TiSi2 in Fddd, C54 structure, axes b < a < c, in tension along [100], other stresses relaxed; DFT (r2SCAN); smallest titanium–silicon separation at maximum stress between atoms that were neighbours at zero strain: 2.58 Å; max. Ti-Si interatomic distance at max. stress (zero-strain neighbor list): 3.16 Å; shortest Si–Si bond length at peak stress among bonds present in the unstrained crystal: 2.49 Å; length of the longest original Si–Si bond at the stress maximum: 2.94 Å